Within r2SCAN+rVV10, the antipolar o-phase of HfO$_2$ with space group P 2_1/b 2_1/c 2_1/a (Pbca) (+3% biaxial strain relative to the polar phase's (011) plane, lowest-energy orientation for this phase) (remark: not checked against measurements) is found to have a shortest edge of the pseudocubic cell of 5.001 Å, a middle edge of the pseudocubic cell of 5.077 Å and a longest edge of the pseudocubic cell of 5.388 Å.
Within r2SCAN+rVV10, tetragonal (P42/nmc) ZrO2 with Al on 6.25% of the cation sites and Ta on 6.25% of the cation sites (clamped to the polar phase's (001) plane at -2% biaxial strain, in its own lowest orientation, one quasi-random Zr28Al2Ta2O64 cell) (remark: not checked against measurements; the tetragonal cell is distorted, and is tetragonal only on average) is found to have a shortest edge of the pseudocubic cell of 4.919 Å, a middle edge of the pseudocubic cell of 5.117 Å and a longest edge of the pseudocubic cell of 5.167 Å.
non-polar orthorhombic (Pbcn) HfO2 with Ba on 3.12% of the cation sites and compensating vacancies on 1.56% of the O sites (clamped to the polar phase's (001) plane at -3% biaxial strain, in its own lowest orientation, one quasi-random Hf31BaO63 cell) was studied in DFT-PBEsol (remark: not checked against measurements), where its shortest edge of the pseudocubic cell equals 4.870 Å, its middle edge of the pseudocubic cell equals 5.091 Å and its longest edge of the pseudocubic cell equals 5.795 Å.
vacancy-compensated Sc-doped ZrO$_2$ (monoclinic, P21/c) with 6.25% Sc on cation sites and 1.56% vacancies on O sites (epitaxial constraint: polar phase (111), biaxial strain 0%, orientation of lowest energy for this phase, 1 SQS, Zr$_{30}$Sc$_2$O$_{63}$) was studied in DFT-PBEsol (remark: not checked against measurements; the monoclinic phase is strongly distorted), where its shortest edge of the pseudocubic cell equals 5.083 Å, its middle edge of the pseudocubic cell equals 5.179 Å and its longest edge of the pseudocubic cell equals 5.383 Å.
Within DFT-PBEsol, Si-substituted Pbca HfO$_2$ (antipolar orthorhombic), Si/(all cations) = 6.25% (epitaxial constraint: polar phase (001), biaxial strain +2%, orientation of lowest energy for this phase, 1 SQS, Hf$_{30}$Si$_2$O$_{64}$) (remark: not checked against measurements) is found to have a shortest edge of the pseudocubic cell of 4.903 Å, a middle edge of the pseudocubic cell of 5.087 Å and a longest edge of the pseudocubic cell of 5.370 Å.
antipolar o-Hf$_{0.5}$Zr$_{0.5}$O$_2$ (Pbca) with 6.25% Sc cation substitution compensated by 1.56% vacancies on the O sublattice (epitaxial constraint: polar phase (001), biaxial strain 0%, orientation of lowest energy for this phase, 1 SQS, Hf$_{15}$Zr$_{15}$Sc$_2$O$_{63}$) was studied in DFT (LDA) (remark: not checked against measurements), where its shortest edge of the pseudocubic cell equals 4.978 Å, its middle edge of the pseudocubic cell equals 4.996 Å and its longest edge of the pseudocubic cell equals 5.187 Å.
Hf$_{0.5}$Zr$_{0.5}$O$_2$ in the tetragonal P42/nmc structure with Ba replacing 3.12% of the cations, charge-balanced by vacancies on 1.56% of the O sites (epitaxial constraint: polar phase (001), biaxial strain +2%, orientation of lowest energy for this phase, 1 SQS, Zr$_{16}$Hf$_{15}$BaO$_{63}$) was studied in DFT-PBEsol (remark: not checked against measurements; the tetragonal cell is distorted, and is tetragonal only on average), where its shortest edge of the pseudocubic cell equals 5.077 Å, its middle edge of the pseudocubic cell equals 5.138 Å and its longest edge of the pseudocubic cell equals 5.368 Å.
Within hybrid DFT (HSE06), Gd,Ce-codoped t-ZrO$_2$ (P42/nmc) with 12.5% Gd and 6.25% Ce on the cation sublattice and 3.12% of O sites vacant for charge compensation (stress-free, Zr$_{26}$Gd$_4$Ce$_2$O$_{62}$ SQS supercell, one configuration) (remark: not checked against measurements; the tetragonal cell is distorted, and is tetragonal only on average) is found to have a shortest edge of the pseudocubic cell of 5.160 Å, a middle edge of the pseudocubic cell of 5.165 Å and a longest edge of the pseudocubic cell of 5.220 Å.
Within r2SCAN+rVV10, La,Si-codoped t-ZrO$_2$ (P42/nmc) with 12.5% La and 6.25% Si on the cation sublattice and 3.12% of O sites vacant for charge compensation (stress-free, Zr$_{26}$La$_4$Si$_2$O$_{62}$ SQS supercell, one configuration) (remark: not checked against measurements; the tetragonal cell is distorted, and is tetragonal only on average) is found to have a shortest edge of the pseudocubic cell of 5.153 Å, a middle edge of the pseudocubic cell of 5.198 Å and a longest edge of the pseudocubic cell of 5.207 Å.
the non-polar Pbcn phase of Hf$_{0.5}$Zr$_{0.5}$O$_2$ with 18.8% of the cations replaced by Sn (stress-free, Hf$_{13}$Zr$_{13}$Sn$_6$O$_{64}$ SQS supercell, one configuration) was studied in DFT (r2SCAN) (remark: not checked against measurements), where its shortest edge of the pseudocubic cell equals 4.920 Å, its middle edge of the pseudocubic cell equals 5.224 Å and its longest edge of the pseudocubic cell equals 5.726 Å.
Within r2SCAN+rVV10, antipolar o-ZrO$_2$ (Pbca) with 18.8% Nd cation substitution compensated by 4.69% vacancies on the O sublattice (stress-free, Zr$_{26}$Nd$_6$O$_{61}$ SQS supercell, one configuration) (remark: not checked against measurements) is found to have a shortest edge of the pseudocubic cell of 5.161 Å, a middle edge of the pseudocubic cell of 5.181 Å and a longest edge of the pseudocubic cell of 5.273 Å.
Within DFT (r2SCAN), tetragonal (P42/nmc) HfO2 with Ti on 12.5% of the cation sites (stress-free, one quasi-random Hf28Ti4O64 cell) (remark: not checked against measurements; the tetragonal cell is distorted, and is tetragonal only on average) is found to have a shortest edge of the pseudocubic cell of 5.037 Å, a middle edge of the pseudocubic cell of 5.049 Å and a longest edge of the pseudocubic cell of 5.244 Å.
vacancy-compensated Gd-doped Hf$_{0.5}$Zr$_{0.5}$O$_2$ (monoclinic, P21/c) with 6.25% Gd on cation sites and 1.56% vacancies on O sites (epitaxial constraint: polar phase (001), biaxial strain +1%, orientation of lowest energy for this phase, 1 SQS, Hf$_{15}$Zr$_{15}$Gd$_2$O$_{63}$) was studied in DFT (r2SCAN) (remark: not checked against measurements), where its shortest edge of the pseudocubic cell equals 5.121 Å, its middle edge of the pseudocubic cell equals 5.289 Å and its longest edge of the pseudocubic cell equals 5.337 Å.
Within DFT (LDA), baddeleyite-type HfO$_2$ (P21/c) containing compensating V_O on 3.12% of the O sublattice and 12.5% Al (cation basis) that fills in turn neighboring cation planes whose normal is the polar phase's b axis (relaxed lattice, Hf$_{28}$Al$_4$O$_{62}$ simulation cell) (remark: not checked against measurements) is found to have a shortest edge of the pseudocubic cell of 5.038 Å, a middle edge of the pseudocubic cell of 5.082 Å and a longest edge of the pseudocubic cell of 5.223 Å.
antipolar o-ZrO$_2$ (Pbca) with 3.12% Sr cation substitution compensated by 1.56% vacancies on the O sublattice (epitaxial constraint: polar phase (111), biaxial strain +1%, orientation of lowest energy for this phase, 1 SQS, Zr$_{31}$SrO$_{63}$) was studied in DFT (r2SCAN) (remark: not checked against measurements), where its shortest edge of the pseudocubic cell equals 5.090 Å, its middle edge of the pseudocubic cell equals 5.142 Å and its longest edge of the pseudocubic cell equals 5.311 Å.
HfO$_2$ (polar orthorhombic Pca2₁) doped with Sr on 3.12% of the cation sublattice and charge-balanced by vacancies on 1.56% of O sites (epitaxial constraint: polar phase (111), biaxial strain -3%, orientation of lowest energy for this phase, 1 SQS, Hf$_{31}$SrO$_{63}$) was studied in DFT (r2SCAN) (remark: not checked against measurements), where its shortest edge of the pseudocubic cell equals 4.997 Å, its middle edge of the pseudocubic cell equals 5.023 Å and its longest edge of the pseudocubic cell equals 5.192 Å.
Within r2SCAN+rVV10, Ge-substituted Pbca ZrO$_2$ (antipolar orthorhombic), Ge/(all cations) = 9.38% (stress-free, Zr$_{29}$Ge$_3$O$_{64}$ SQS supercell, one configuration) (remark: not checked against measurements) is found to have a shortest edge of the pseudocubic cell of 5.011 Å, a middle edge of the pseudocubic cell of 5.072 Å and a longest edge of the pseudocubic cell of 5.225 Å.
Within DFT (LDA), antipolar o-Hf$_{0.5}$Zr$_{0.5}$O$_2$ (Pbca) with 6.25% Y cation substitution compensated by 1.56% vacancies on the O sublattice (epitaxial constraint: polar phase (111), biaxial strain 0%, orientation of lowest energy for this phase, 1 SQS, Hf$_{15}$Zr$_{15}$Y$_2$O$_{63}$) (remark: not checked against measurements) is found to have a shortest edge of the pseudocubic cell of 4.990 Å, a middle edge of the pseudocubic cell of 5.046 Å and a longest edge of the pseudocubic cell of 5.202 Å.
Within DFT (LDA), HfO$_2$ in the tetragonal P42/nmc structure with Ca replacing 3.12% of the cations, charge-balanced by vacancies on 1.56% of the O sites (epitaxial constraint: polar phase (111), biaxial strain +1%, orientation of lowest energy for this phase, 1 SQS, Hf$_{31}$CaO$_{63}$) (remark: not checked against measurements; the tetragonal cell is distorted, and is tetragonal only on average) is found to have a shortest edge of the pseudocubic cell of 5.017 Å, a middle edge of the pseudocubic cell of 5.048 Å and a longest edge of the pseudocubic cell of 5.116 Å.
C-substituted Pbca HfO$_2$ (antipolar orthorhombic), C/(all cations) = 6.25% (stress-free, Hf$_{30}$C$_2$O$_{64}$ SQS supercell, one configuration) was studied in DFT (r2SCAN) (remark: not checked against measurements), where its shortest edge of the pseudocubic cell equals 5.022 Å, its middle edge of the pseudocubic cell equals 5.070 Å and its longest edge of the pseudocubic cell equals 5.220 Å.
tetragonal (P42/nmc) Hf0.5Zr0.5O2 with Sn on 12.5% of the cation sites (stress-free, one quasi-random Hf14Zr14Sn4O64 cell) was studied in hybrid DFT (HSE06) (remark: not checked against measurements; the tetragonal cell is distorted, and is tetragonal only on average), where its shortest edge of the pseudocubic cell equals 5.078 Å, its middle edge of the pseudocubic cell equals 5.080 Å and its longest edge of the pseudocubic cell equals 5.258 Å.
vacancy-compensated Be-doped Hf$_{0.5}$Zr$_{0.5}$O$_2$ (monoclinic, P21/c) with 9.38% Be on cation sites and 4.69% vacancies on O sites (stress-free, Zr$_{15}$Hf$_{14}$Be$_3$O$_{61}$ SQS supercell, one configuration) was studied in DFT (LDA) (remark: not checked against measurements), where its shortest edge of the pseudocubic cell equals 5.076 Å, its middle edge of the pseudocubic cell equals 5.122 Å and its longest edge of the pseudocubic cell equals 5.246 Å.
Within r2SCAN+rVV10, antipolar orthorhombic (Pbca) ZrO2 with Ti on 18.8% of the cation sites (stress-free, one quasi-random Zr26Ti6O64 cell) (remark: not checked against measurements) is found to have a shortest edge of the pseudocubic cell of 4.967 Å, a middle edge of the pseudocubic cell of 5.034 Å and a longest edge of the pseudocubic cell of 5.205 Å.
Within r2SCAN+rVV10, Hf$_{0.5}$Zr$_{0.5}$O$_2$ in the tetragonal P42/nmc structure with Be replacing 3.12% of the cations, charge-balanced by vacancies on 1.56% of the O sites (epitaxial constraint: polar phase (001), biaxial strain 0%, orientation of lowest energy for this phase, 1 SQS, Zr$_{16}$Hf$_{15}$BeO$_{63}$) (remark: not checked against measurements; the tetragonal cell is distorted, and is tetragonal only on average) is found to have a shortest edge of the pseudocubic cell of 5.038 Å, a middle edge of the pseudocubic cell of 5.067 Å and a longest edge of the pseudocubic cell of 5.244 Å.